DFT results

| crystal | symmetry | case | theory | remark | result |
|---|---|---|---|---|---|
| cubic Ta3Al | Pm-3n, #223 | - | r²SCAN | - | mean density of states in a window of roughly ±0.4 eV centred on EF 1.128 states/eV per atom |
| Ta2Fe7NiRh2 | P21 | middle pair | HSE12s | - | mean density of states in a window of roughly ±0.4 eV centred on EF 0.401 states/eV per atom; spin polarization ratio near the Fermi energy -42.42 %; net μ_spin per cell 43.62 Bohr magnetons; maximum site-projected spin moment 3.307 Bohr magnetons |
| D019 Ti3In | P63/mmc | Ca substituting for In, 1 in 6 | vdW-DF2 | - | mean density of states in a window of roughly ±0.4 eV centred on EF 1.355 states/eV per atom |
| tetragonal IrCo | I41/amd, #141 | neutral V_Ir, 36-atom cell | BEEF-vdW | - | mean density of states in a window of roughly ±0.4 eV centred on EF 1.320 states/eV per atom; spin polarization ratio near the Fermi energy -17.82 %; maximum site-projected spin moment 1.221 Bohr magnetons |
| Y2Rh3Cu | R-3m | - | PBEsol | - | mean density of states in a window of roughly ±0.4 eV centred on EF 0.735 states/eV per atom; Hill shear modulus 54.07 GPa; Hill Young's modulus EH 145.3 GPa; C11 243.8 GPa; C12 115.2 GPa; C13 106.8 GPa |
| monoclinic LaCu6In6 | C2/m, #12 | Pb_In (site 2 of 3), 1 in 12 | PBEsol | - | mean density of states in a window of roughly ±0.4 eV centred on EF 0.295 states/eV per atom |
| AlB2-type VB2 | P6/mmm | N substituting for B, 1 in 16 | PBEsol | - | mean density of states in a window of roughly ±0.4 eV centred on EF 0.504 states/eV per atom |
| monoclinic Zr3Ir2NiZnAl2 | Cm, #8 | - | r2SCAN+SOC | - | mean density of states in a window of roughly ±0.4 eV centred on EF 0.539 states/eV per atom |
| SrIrBN | P4/nmm | C substituting for N, 1 in 8 | HSE06 | - | mean density of states in a window of roughly ±0.4 eV centred on EF 0.352 states/eV per atom |
| trigonal TaSnS3Se | P3m1, #156 | Ga_Sn, 1 in 4 | rVV10 | - | mean density of states in a window of roughly ±0.4 eV centred on EF 0.402 states/eV per atom |
| D03 Mg3Y | - | neutral V_Y, 32-atom cell | r²SCAN | - | mean density of states in a window of roughly ±0.4 eV centred on EF 0.449 states/eV per atom |
| CaMg2Ir | Cmcm | Pb substituting for Mg, 1 in 16 | WC | - | mean density of states in a window of roughly ±0.4 eV centred on EF 0.472 states/eV per atom |
| orthorhombic W2Ir3Co3 | Amm2, #38 | Pt_Ir (site 1 of 2), 1 in 12 | r²SCAN | - | mean density of states in a window of roughly ±0.4 eV centred on EF 0.547 states/eV per atom; spin polarization ratio near the Fermi energy 9.77 %; net μ_spin per cell 12.6 Bohr magnetons; maximum site-projected spin moment 1.449 Bohr magnetons |
| monoclinic SrCa2LaIr | P2/m, #10 | - | vdW-DF-cx | - | mean density of states in a window of roughly ±0.4 eV centred on EF 0.688 states/eV per atom |
| SnSTe | C2 | - | PBEsol | - | mean density of states in a window of roughly ±0.4 eV centred on EF 0.334 states/eV per atom |
| CsHg | P-1 | Au substituting for Hg (7-fold site), 1 in 16 | PBEsol | - | mean density of states in a window of roughly ±0.4 eV centred on EF 0.680 states/eV per atom |
| Nb2IrAl3 | P63/mmc | - | BEEF-vdW | - | mean density of states in a window of roughly ±0.4 eV centred on EF 0.561 states/eV per atom |
| hexagonal SrAu3Zn2 | P6/mmm, #191 | Ga_Zn, 1 in 12 | WC | - | mean density of states in a window of roughly ±0.4 eV centred on EF 0.385 states/eV per atom |
| RuCo | P3m1 | Mn substituting for Co (site 1 of 5), 6.67% Mn | PBEsol | doubtful | mean density of states in a window of roughly ±0.4 eV centred on EF 1.091 states/eV per atom; spin polarization ratio near the Fermi energy -9.33 %; net μ_spin per cell 14.69 Bohr magnetons; maximum site-projected spin moment 1.966 Bohr magnetons |
| Ni2AuSe3 | P-3m1 | In substituting for Au, 1 in 6 | r2SCAN+SOC | - | mean density of states in a window of roughly ±0.4 eV centred on EF 0.270 states/eV per atom |
| cubic Nb3Mo5 | Im-3m, #229 | Zr_Nb, 1 in 12 | r²SCAN | - | mean density of states in a window of roughly ±0.4 eV centred on EF 0.575 states/eV per atom |
| triclinic Hf3Sb | P1, #1 | Sn_Sb, 1 in 8 | HSEsol | - | mean density of states in a window of roughly ±0.4 eV centred on EF 0.478 states/eV per atom |
| monoclinic La6CO5 | C2/m, #12 | neutral V_La (site 2 of 2), 36-atom cell | HSE12s | - | mean density of states in a window of roughly ±0.4 eV centred on EF 0.269 states/eV per atom |
| 4H(a)-tantalum diselenide | - | Pt_Ta (site 3 of 3), 6.25% Pt | HSEsol | doubtful: the cells may differ in a second way, such as a distortion that only some of them made, so their differences needn't come from the stated change | mean density of states in a window of roughly ±0.4 eV centred on EF 0.391 states/eV per atom |